Calculated properties

MoSi₂ (C11b), (103)[010] symmetric tilt GB, S on Mo site, substitutional at the most open Mo site, one solute per 0.99 nm² by r2SCAN (remark: not checked against measurements) → solute segregation energy, referenced to a substitutional site in bulk MoSi₂ (negative values favour segregation) -1.17 eV